Task: estimate the RPBE result for the O interstitial solute at the 77° (9 -5 -4 -3)/(-3 8 -5 -7) asymmetric GB in hcp-Ru (site ranked 2 of 116 by stability with a machine-learned interatomic potential (1 = most stable), 1.09 solute atoms/nm²) (remark: not checked against measurements).
Answer: segregation energy from its most stable site in bulk Ru (negative if bound) -2.21 eV